First-principles data

compound  case  method  remark  result
vacuum-separated ZrO2 (001) slab containing 4 cation planes and constructed from the tetragonal structure (space group P42/nmc)  indexed with a = 3.6 Å, b = 3.6 Å, c = 5.2 Å, slab cell relaxed in plane, per-area values normalized to the as-cut area, no adsorbates  HSE06 on r2SCAN+rVV10 geometries  not checked against measurements; the film left that phase as it relaxed, and what it became depends on the search  surface excess energy per unit area relative to the parent crystal, averaged over both sides 0.788 J/m^2; relative energy with the bulk monoclinic (P21/c) phase set to zero 413.3 meV per cation; magnitude of the vacuum-level step across the film 0.00 eV
unsupported 5-cation-layer (111) slab cleaved from ferroelectric o-Hf0.5Zr0.5O2 (Pca21)  polar along c, Hf and Zr ordered in alternate layers, after adsorption of 3 H2O on each face of the 45 Å² cell  one-shot HSE06 on r2SCAN+rVV10 orbitals and geometries  not checked against measurements; includes the effect of the field from its faces' net charge  surface excess energy per unit area relative to the parent crystal and gaseous H2O at 0 K, averaged over both sides 0.106 J/m^2; formation energy relative to monoclinic P21/c bulk and gas-phase H2O at 0 K 96.2 meV per cation
slab model of the cubic HfO2 (111) surface (Fm-3m, free-standing, 5 cation layers)  H2O adsorbed on both faces, 4 per 44 Å² on each  PBEsol on r2SCAN+rVV10 geometries  not checked against measurements; the film left that phase as it relaxed, and what it became depends on the search  surface excess energy per unit area relative to the parent crystal and gaseous H2O at 0 K, averaged over both sides -0.635 J/m^2; formation energy relative to monoclinic P21/c bulk and gas-phase H2O at 0 K 29.0 meV per cation